Simulation summary

Task: estimate the DFT-r2SCAN result for Al₂Hf₃ (100) in P4₂/mnm (11.2-Å-thick slab).
Answer: average nearest-neighbor distance ⟨dNN⟩ 2.761 Å, vertical distance between the film's topmost and bottommost nuclei 10.26 Å and shortest nearest-neighbor distance 2.597 Å

Q: What does DFT-r2SCAN give for Ag₂AlBa (112̄0) in R3̄m (11.4-Å-thick slab)?
A: The average nearest-neighbor distance ⟨dNN⟩ is 2.855 Å, the vertical distance between the film's topmost and bottommost nuclei is 9.484 Å and the shortest nearest-neighbor distance is 2.645 Å.